{"formula": "Sn2S3Se", "sg": "Pmc21, No. 26", "case": "two-dimensional crystal, layer number N = 1", "xc": "MACE-MPA-0+D3(BJ) (machine-learned potential)", "cleavage energy Ecl [J m⁻²]": 0.4}
{"formula": "GeSi3", "sg": "R3, No. 146", "case": "Bi replacing Ge (site 2 of 3), 1/6 substitution", "xc": "DFT (PBEsol)", "lattice parameter a [Å]": 6.778, "mean dopant-site bond length (CN = 4) [Å]": 2.679, "relative change in volume per atom [%]": 2.707}
{"formula": "Mg4HfN4", "sg": "P-43m, No. 215", "case": "C replacing N, 1/16 substitution", "xc": "DFT (PBEsol)", "ΔE_sub [eV]": 4.3}
{"formula": "YSc4N5(001) surface", "sg": "I4/m, No. 87", "case": "9.1-Å-thick slab", "xc": "DFT (PBEsol)", "valence band maximum below the vacuum level [eV]": 3.4}
{"formula": "YSc2N3", "sg": "P-3m1, No. 164", "case": "Ti replacing Y, 1/6 substitution", "xc": "DFT (PBEsol)", "N(E) within ~0.4 eV of EF [states/eV per atom]": 0.072}
{"formula": "InSb3Te6", "sg": "Cm", "case": "sheet, 1 layer", "xc": "PBE+D3(BJ)", "remark": "doubtful", "EA [eV]": 4.6}
{"formula": "hexagonal Na3P", "sg": "P63/mmc, No. 194", "xc": "WC", "theoretical widest band gap in the vicinity of the Fermi level [eV]": 0.468, "theoretical HOMO-LUMO gap [eV]": 0.468}
{"formula": "HfSeTe", "case": "Sb replacing Se in a sheet, 8.33% Sb doping", "xc": "DFT-LDA", "remark": "doubtful", "work function φ [eV]": 5.1}
{"formula": "TiCrCl6", "case": "two-dimensional crystal", "xc": "hybrid DFT (HSE06)", "max. atomic spin moment ms [Bohr magnetons]": 3.021}
{"formula": "Sr2HfTiO6", "sg": "Fm-3m, No. 225", "xc": "PBE+U", "remark": "doubtful: it includes the strain energy of another functional's geometry", "alloy formation enthalpy from the Pm-3m parent compounds SrTiO3 and SrHfO3 [meV atom⁻¹]": 2.608}
{"formula": "wolframite InTaO4", "case": "neutral Ta antisite on the In site, 24 atoms per supercell", "xc": "DFT (r2SCAN)", "remark": "doubtful: the moment doesn't fit the electron count, so bands are partly filled on this k-mesh", "total magnetic moment per cell [Bohr magnetons]": 1.332, "max. atomic spin moment ms [Bohr magnetons]": 0.554}
{"formula": "PtSTe", "sg": "P3m1, No. 156", "case": "Sb replacing S, 25% Sb doping", "xc": "PBE+D3(BJ)", "lattice parameter a [Å]": 3.868, "lattice constant c [Å]": 4.918, "mean dopant-site bond length (CN = 3) [Å]": 2.665, "relative change in volume per atom [%]": 5.946}
{"formula": "ScInGa2O6", "sg": "R3, No. 146", "case": "Cd replacing In, 1/4 substitution", "xc": "PW91", "remark": "doubtful: it includes the strain energy of another functional's geometry", "ΔE_sub [eV]": 3.0}
{"formula": "Li2AgGe", "sg": "R-3m, No. 166", "xc": "rev-vdW-DF2", "theoretical band gap [eV]": 0.0}
{"formula": "In3Sn", "sg": "Cmmm, No. 65", "xc": "DFT (PBE)", "formation energy per atom [eV/atom]": 0.0}
{"formula": "Ti2CoNi3Si6", "sg": "Amm2, No. 38", "xc": "DFT (PBEsol)", "remark": "doubtful: the average over energy may be far from the value at the Fermi level itself, and can even change the other way", "N(E) within ~0.4 eV of EF [states/eV per atom]": 0.335}